DFT results

HgVO₃ (space group P1̄), two-dimensional structure, 2 monolayers by rVV10 → cleavage energy 0.79 J m⁻²
ordered WS₁.₅Se₀.₅ (space group Pc), two-dimensional structure, 1 ML by r2SCAN+D3(BJ) → cleavage energy 0.46 J m⁻²
ZrSHCl (space group R3m), sheet, 2 layers by rev-vdW-DF2 → cleavage energy 0.39 J m⁻²
2H-TaS2 (space group P63/mmc), sheet, 3 layers by rev-vdW-DF2 → cleavage energy 0.38 J m⁻²
Ti2SnPtSe8 (space group C2/m), sheet, 1 layer by rVV10 → cleavage energy 0.44 J m⁻²
ZrP₂O₆F₂ (space group P3̄m1), two-dimensional structure, 2 monolayers by HSE06+D3 → cleavage energy 0.20 J m⁻²
ordered Sb₂S₀.₅Te₂.₅ (space group Cm), two-dimensional structure, 2 monolayers by r2SCAN+D3(BJ) → cleavage energy 0.32 J m⁻²
AuAlClBr₃ (space group P1), two-dimensional structure, 2 monolayers by r2SCAN+D4 → cleavage energy 0.18 J m⁻²